Simulation summary

PBEsol run on interfacial diffusion of Cl at the Cu(111)/α-Al₂O₃(0001) coincidence interface with Al termination, coincidence-site match of 13:4 surface cells, θ = 13.9°, Al₂O₃ strain -4.2%, -4.2% (remark: the same calculation in r2SCAN missed its lab check; an idealized interface; the cell's two interfaces act on each other across the thin layer) finished: migration energy of the substitutional chlorine–copper vacancy complex along [1̄01] = 1.68 eV, migration energy of the substitutional chlorine–copper vacancy complex along [12̄1] = 1.68 eV